Calculated properties

We ran HISS on a hole-induced peroxide defect in amorphous Ga2O3 (self-trapped holes, net charge +2) (Fermi level at the conduction band minimum, against the perfect film) (remark: a learned potential made the glass; not checked against measurements, and a related check on crystals missed) and found that its standard deviation over sites at the top of the valence band of the formation energy (charge +2) is 0.47 eV. When the gas-phase dissociative ionization e⁻ + AlPhCl2 → AlCl2⁺ + Ph + 2 e⁻ is calculated with CCSD(T)//ωB97X-D3(BJ) (remark: not checked against measurements), the thermochemical threshold energy at 0 K is 11.91 eV. When the gas-phase dissociation WF5(NEt2)⁻ → WF4(NEt2)⁻ + F is calculated with ωB97M-V//ωB97X-D3(BJ) (remark: not checked against measurements), the dissociation energy at 0 K is 5.53 eV. When orthorhombic SrMgPt [Pnma] (r2SCAN structure, axes b < a < c) is calculated with HSE06 + Boltzmann transport with a constant relaxation time (remark: the same calculation in r2SCAN missed its lab check on Hall coefficients for a constant mean free path; the mean Hall coefficient's sign depends on the scattering that is assumed), the ordinary weak-field Hall coefficient at 295 K (negative if electron-like) (field along a) is -1.35 ×10⁻¹⁰ m³/C, the ordinary weak-field Hall coefficient at 295 K (negative if electron-like) (field along b) is 4.06 ×10⁻¹⁰ m³/C, the ordinary weak-field Hall coefficient at 295 K (negative if electron-like) (field along c) is -0.928 ×10⁻¹⁰ m³/C and the ordinary weak-field Hall coefficient at 295 K (negative if electron-like) (averaged over directions) is 0.592 ×10⁻¹⁰ m³/C. We ran r2SCAN meta-GGA on a C–Sr defect pair (CO–SrHf) in monoclinic hafnium oxide [P21/c] (charge -2, at a 3-fold site of O, C1 symmetry, atom: the defect's C, with 1 O, 3 Hf and 1 Sr as neighbours) and found that its on-site force constant (stiffest axis, with all other atoms held) is 32.4 eV/Å², its on-site force constant (middle axis, with all other atoms held) is 12.8 eV/Å² and its on-site force constant (softest axis, with all other atoms held) is 8.96 eV/Å². When the etch step (*O)3Si(CF3) + HF(g) → (*O)2SiF(CF3) + *OH (HF breaking the Si-O back bond) on α-cristobalite SiO2(101) surface with 4.9 single silanols/nm² (1.63 nm² cell) is calculated with r²SCAN+rVV10 (remark: this method missed its lab check on barriers), the activation barrier (from the adsorbed state) is 1.41 eV, the transition-state energy (relative to the separated reactants) is 0.87 eV and the reverse barrier is 1.28 eV. When the reaction [C2H3O2]* + MoCl5 → Cl* + [C2H3O2]MoCl4* at a full inhibitor layer of acetic acid (bound by AcOH → C2H3O2* + ½ H2; 6.7 per nm²), less one molecule per cell, on bare copper(111) (1.48 nm² cell) is calculated with optB88-vdW//r²SCAN+rVV10 (remark: not checked against measurements), the reaction energy (from the separated reactants to the adsorbed products) is -1.65 eV. We ran transition-state theory on HSE06-D3(BJ)//r²SCAN+rVV10 with a ωB97M-V cluster correction on the reaction Si2H5* + H* → SiH2* + SiH4(g) (elimination from an adsorbed fragment; the group's SiH3 leaves with the other site's H) at two neighbouring rebonded atoms at a step's foot (Si-Si2H5 and Si-H) on Si(001)-(2×1) with SB steps having rebonded edges and H passivation away from the reaction site (4.73 nm² cell) (remark: not checked against measurements) and found that its log10 of the rate constant of crossing the barrier in s⁻¹ (400 °C) is -9.1, its log10 of the rate constant of crossing the barrier in s⁻¹ (600 °C) is -4.3, its log10 of the rate constant of crossing the barrier in s⁻¹ (800 °C) is -1.3 and its log10 of the rate constant of crossing the barrier in s⁻¹ (1000 °C) is 0.7. We ran CCSD(T)//ωB97X-D3(BJ) on gaseous As(SH) (name: (sulfanyl)arsenic) (remark: not checked against measurements) and found that its vertical ionization energy is 8.23 eV, its adiabatic ionization energy is 8.17 eV, its vertical electron affinity is 1.23 eV, its adiabatic electron affinity is 1.31 eV and its anion vertical detachment energy is 1.33 eV. When an H atom (neighbours Ga at 1.58 Å (which has 3 O), In at 2.43 Å (5 O); nearest O at 2.68 and 2.68 Å) at an O vacancy holding one H (charge +1; as H on metal; the missing O was bonded to 1 In, 2 Ga and 1 Zn; nearest metals Ga at 1.9 Å, Ga at 2.2 Å, In at 2.3 Å, Zn at 2.5 Å and Ga at 3.0 Å) in amorphous InGaZnO4 with a low mass density of 4.75 g cm⁻³ is calculated with r2SCAN meta-GGA (remark: such values missed their lab check, which had only other elements; a learned potential made the glass), the quadrupole coupling C_Q of ²H is 0.076 MHz and the field-gradient asymmetry η is 0.13. When C at the Al position (CAl) in corundum (alumina) (charge -1, C3 symmetry, local vibrational mode: the only one found about its light atoms) is calculated with PBEsol at r²SCAN's lattice (remark: its lab check passed, but had no case like this; further local modes may be missing), the harmonic wavenumber is 942 cm-1. When the reaction Sn* + 4 F* + 2 Hhfac(g) → Sn vacancy + SnF2(hfac)2(g) + 2 HF(g) at a top Sn atom (originally bonded to 6 F) on SnF4(001) (1.65 nm² cell) is calculated with r²SCAN+rVV10 (remark: this method missed its lab check on which materials etch), the overall reaction energy per atom removed is 3.74 eV.